hexagonal HfSiC₂ (P6₃mc, No. 186) | SevenNet-l3i5 (machine-learned potential) | volume: 13.5 Å³ per atom
tetragonal zirconium germanate (I4₁/a, No. 88) | DFT-r2SCAN | shear modulus (Hill average): 98.10 GPa | Young's modulus (Hill average): 257.4 GPa | elastic constant C11: 420.8 GPa | elastic constant C12: 179.8 GPa | elastic constant C13: 140.1 GPa